First-principles data

Calculations on InMe3 adsorbed on Si(111), with one CH3 on each top Si atom (undissociated, 0.87 molecules/nm²) with ωB97M-V//r2SCAN+rVV10 (remark: not checked against measurements) yield a ΔE_ads (negative means binding) of -0.52 eV.
Calculations on HCHO adsorbed on amorphous Al2O3 with 7.2 OH per nm² (coverage 0.90 per nm², intact) with ωB97M-V//r2SCAN+rVV10 (remark: not checked against measurements; one small patch, and a learned potential made the glass; the surface is metastable, as it has a lower form; at best metastable, as a reacted form is lower in r2SCAN+rVV10) yield a ΔE_ads (negative means binding) of -0.93 eV.
Calculations on GeH4 adsorption on clean P4_2/mnm SnO2(110) (undissociated, 0.78 molecules/nm²) with HSE06-D3//r2SCAN+rVV10 (remark: not checked against measurements; depends on the slab's thickness; at best metastable, as a reacted form is lower in r2SCAN+rVV10) yield a ΔE_ads (negative means binding) of -0.72 eV.
Calculations on BCl3 on fluorinated m-HfO2(-111), surface F density 18.3 × 10¹⁴ cm⁻² (undissociated, 0.76 molecules/nm²) with ωB97M-V//r2SCAN+rVV10 (remark: not checked against measurements; the surface is metastable, as it has a lower form) yield a ΔE_ads (negative means binding) of -0.48 eV.
Calculations on HNMe2 adsorbed on amorphous Si3N4 with 4.3 NH2 and 4.3 NH per nm² (undissociated, 0.86 molecules/nm²) with RPBE-D3//r2SCAN+rVV10 (remark: not checked against measurements; one small patch, and a learned potential made the glass; the surface is metastable, as it has a lower form) yield a ΔE_ads (negative means binding) of -0.75 eV.
With rev-vdW-DF2, we obtain for the SiH3Cl/NiAl(110) adsorption system with a bare substrate (undissociated, 1.08 molecules/nm²) (remark: the same calculation in r2SCAN+rVV10 missed its lab check; partly dissociated, with a bond stretched by over 18%; at best metastable, as a reacted form is lower in r2SCAN+rVV10) a ΔE_ads (negative means binding) of -1.02 eV.
Calculations on WOCl4 on the bare (101) surface of anatase TiO2 (undissociated, 0.86 molecules/nm²) with RPBE-D3//r2SCAN+rVV10 (remark: not checked against measurements; partly dissociated, with a bond stretched by over 18%; at best metastable, as a reacted form is lower in r2SCAN+rVV10) yield a ΔE_ads (negative means binding) of -1.34 eV.
With RPA@PBEsol//r2SCAN+rVV10, we obtain for SiCl4 adsorbed on α-quartz SiO2(10-10) with 7.6 vicinal silanols per nm² (undissociated, 0.76 molecules/nm²) (remark: not checked against measurements) a ΔE_ads (negative means binding) of -0.27 eV.
Calculations on CO on NH-terminated TiN(111), with 1 ML NH in the next-layer N sites (undissociated, 1.08 molecules/nm²) with r2SCAN+rVV10 (remark: not checked against measurements; an idealized termination; a bond of the surface opens) yield a ΔE_ads (negative means binding) of -0.57 eV.
Calculations on GaCl3 adsorbed on bare cubic TaN(100), distorted (coverage 0.65 per nm², intact) with r2SCAN+rVV10 (remark: this method missed its lab check; partly dissociated, with a bond stretched by over 18%; the thin slab distorts; counts from the monomer, though the vapour can be largely dimers; the surface is metastable, as it has a lower form; at best metastable, as a reacted form is lower in r2SCAN+rVV10) yield a ΔE_ads (negative means binding) of -4.28 eV.
With RPBE//rev-vdW-DF2, we obtain for Ta((CH3)3CN)(N(CH3)2)3 adsorbed on Si-terminated TaSi2(10-12) (remark: the same calculation in rev-vdW-DF2 missed its lab check) a binding energy to the surface (negative if bound) of 0.19 eV and an E_form using solid Ta and CH4, NH3 and H2 gases as references of 10.11 eV.
Calculations on CH2CHCCH on the Co/Si-terminated (110) surface of CoSi2 with rev-vdW-DF2 (remark: this method missed its lab check) yield a binding energy to the surface (negative if bound) of -2.78 eV and a formation energy ΔE_f with respect to gaseous CH4 and H2 of 4.12 eV.